DFT results

Calculations on orthorhombic In3Se2 (space group Fdd2, No. 43) with HSE06 yield a density of states within about 0.4 eV of the Fermi energy of 0.175 states/eV per atom.

Calculations on monoclinic Co3P2Rh2Sr (space group Cm, No. 8) with r2SCAN yield a ρ_calc of 7.725 g/cc, a ⟨dNN⟩ of 2.329 Å, a unit cell dimension a of 11.52 Å, a lattice parameter b of 3.663 Å, a c lattice constant of 6.495 Å and a conventional unit-cell parameter β of 123.4 °.

Calculations on hexagonal Au5Ba(10-10) (space group P6/mmm, No. 191) (film thickness 16.0 Å) with r2SCAN yield a calculated Eg of 0.0 eV. Experiment gives bulk Au5Ba (P6/mmm) a band gap of 0 eV (a metal, no gap).

With optB88-vdW, we obtain for a 2D sheet of rhombohedral HfS2 (space group R-3m, No. 166) (3 layers thick) a conduction band minimum below the vacuum level of 5.5 eV.

Calculations on the point defect Vac_Sn^0 in monoclinic GeSe8Si2Sn (space group C2, No. 5) (relative to the pure elements, supercell of 48 atoms) with HSE06 yield a formation energy of 4.0 eV.

Calculations on orthorhombic Hf2IrO8W (space group Cmm2, No. 35) with HSE06 yield a density of states within about 0.4 eV of the Fermi energy of 0.120 states/eV per atom.

Calculations on rhombohedral B6Sb (space group R-3m, No. 166) with PBEsol yield an electron effective mass m* of 0.22 m_e.

With r2SCAN, we obtain for the point defect S_i^0 in monoclinic ordered CdS0.6Se0.4 (space group C2, No. 5) (30 atoms/cell) a calculated largest energy gap near the Fermi level of 1.035 eV and a calculated highest occupied to lowest unoccupied eigenvalue gap of 1.035 eV.

With r2SCAN, we obtain for the (101) surface of Sr4Mg3 (space group I4/mmm) (8.1 Å film) a surface energy γ of 0.5 J/m².

With r2SCAN, we obtain for the (10-10) surface of Sr2Au3Al6 (space group P-62m) (20.6 Å film) a density of states within about 0.2 eV of the Fermi energy of 0.438 states/eV per atom.

With PBEsol+D3(BJ), we obtain for monoclinic Cd4S3SeTe2Zn2 (space group Cm, No. 8) (remark: doubtful: it includes the strain energy of another functional's geometry) a heat of formation of -0.4 eV atom⁻¹.

Calculations on the point defect Br_i^0 in orthorhombic Br2Cl2Re (space group Immm, No. 71) (30 atoms/cell) with rVV10 yield a total spin moment per cell of 1 Bohr magnetons and a largest local spin magnetic moment μ_spin of 0.838 Bohr magnetons.